Computed values

[PBEsol] Zr2VO5(PO4) (#39): formation energy from the elements = -2.90 eV/atom
[r²SCAN] La2LuAl (#123): formation energy from the elements = -0.17 eV/atom
[r²SCAN] LiPtZnSb (#216): formation energy from the elements = -0.29 eV/atom
[r²SCAN] Li2AuPS4 (C2): formation energy from the elements = -0.71 eV/atom
[r²SCAN] TaNbSn (Fdd2): formation energy from the elements = -0.10 eV/atom
[r2SCAN+rVV10] Li2SeCl6 (#162): formation energy from the elements = -1.14 eV/atom
[r²SCAN] TcP (#187): formation energy from the elements = -0.55 eV/atom
[r2SCAN+rVV10] LiGe2P2 (#166): formation energy from the elements = -0.24 eV/atom
[r2SCAN+rVV10] KInSnTe4 (#71): formation energy from the elements = -0.39 eV/atom
[r2SCAN+rVV10] MgBr2 (#62): formation energy from the elements = -1.69 eV/atom; vs observed: MgBr2 (CdI2 type, P-3m1): formation enthalpy -524 kJ/mol
[r2SCAN+rVV10] RbTlPt3Se4 (#8): formation energy from the elements = -0.56 eV/atom
[r2SCAN+rVV10] CuHg2SbF6 (P-31m): formation energy from the elements = -1.77 eV/atom
[r²SCAN] hcp Ga (P63/mmc): formation energy from the elements = 0.16 eV/atom
[r2SCAN+rVV10] Na2Pb5Sn (P4/mmm): formation energy from the elements = -0.14 eV/atom
[r²SCAN] ZrSeS (F-43m): formation energy from the elements = -1.67 eV/atom
[r²SCAN] Ba(ClO2)2 (C2/m): formation energy from the elements = -0.91 eV/atom; vs observed: Ba(ClO2)2 (phase not stated): formation enthalpy -662 kJ/mol (298.15 K)
[r2SCAN+rVV10] beta-VO(PO4): formation energy from the elements = -2.47 eV/atom; vs observed: VO(PO4) (phase not stated): formation enthalpy -1658.5 kJ/mol (298 K)
[r2SCAN+rVV10] NaPb2SbTe4 (C2/m): formation energy from the elements = -0.51 eV/atom
[r²SCAN] ThFe2SiC (#63): formation energy from the elements = -0.41 eV/atom
[r²SCAN] Na4WMo3O14 (#4): formation energy from the elements = -2.20 eV/atom
[r²SCAN] Ca3CoGaO6 (#167): formation energy from the elements = -2.56 eV/atom
[r²SCAN] β-LiAg (#221): formation energy from the elements = -0.16 eV/atom
[rev-vdW-DF2] ZrCl3 (#193): formation energy from the elements = -1.94 eV/atom; vs observed: ZrCl3 (phase not stated): formation enthalpy -171 kcal/mol (298 K)
[r²SCAN] LaAu2Si2 (#139): formation energy from the elements = -0.58 eV/atom